formula; symmetry; theory; density of states at the Fermi level [per eV per atom]
La2PtGa7; P-4m2; r²SCAN; 0.37
BaNi2Al2; P4/nmm; r²SCAN; 0.57
Y3RuIn2; Cmmm; r²SCAN; 0.41
Ba2PdSi; Amm2; r²SCAN; 0.46